DFT results

formula; space group; system; functional; remark; result
orthorhombic RbPaIrO6; Imma; Ir-193 Mossbauer data; r²SCAN; -; "quadrupole splitting (QS) at the Ir site 1.77 mm/s; V_zz(Ir) 11.4 ×10²¹ V/m²; quadrupole asymmetry parameter for iridium 0.20"
Ag2GeS3; Cmc21; -; r²SCAN; -; upper bound on the ideal switching field 32.0 MV/cm
monoclinic HfO2; -; Si_Hf center, in the growth that favours it most; r2SCAN with HSE06 band edges; further charges may be stable; defect formation energy E^f for a mid-gap Fermi level 2.82 eV
monoclinic Sr5Ti2N6; C2/c; Nb_Ti center; r2SCAN with HSE06 band edges; further charges may be stable; "(1+/0) thermodynamic transition level above the valence band edge 1.95 eV; (1+/0) thermodynamic transition level below the conduction band edge 0.64 eV"
ScVSn; P4/nmm; -; r2SCAN + spin-orbit coupling; -; "magnetocrystalline anisotropy coefficient 0.75 MJ/m³; E_MCA 0.29 meV per magnetic atom"
SrLaAuTeSe2; Cmcm; -; r2SCAN+rVV10; -; "V_zz(Au) 7.44 ×10²¹ V/m²; quadrupole asymmetry parameter for gold 0.55; Au quadrupolar coupling constant C_Q (absolute value) 98.5 MHz; Au NQR frequency ν_NQR (highest line) 51.6 MHz"
monoclinic Y2CrMnSi2C; Cm; -; r2SCAN + spin-orbit coupling; -; "μ_orb of Cr (spins ∥ [0.01 0 1]) -0.015 μB; μ_orb of Mn (spins ∥ [0.01 0 1]) 0.010 μB; orbital moment μ_L of Mn for b-axis magnetisation 0.010 μB"
monoclinic Zn2NiV3O8; C2; -; r2SCAN+U; -; "Zn a-axis RMS displacement at 298 K 0.074 angstrom; rms displacement of Zn along the b axis at 298 K 0.074 angstrom; √⟨u_c²⟩ of Zn at 298 K 0.073 angstrom; Ni a-axis RMS displacement at 298 K 0.070 angstrom; rms displacement of Ni along the b axis at 298 K 0.070 angstrom; √⟨u_c²⟩ of Ni at 298 K 0.065 angstrom"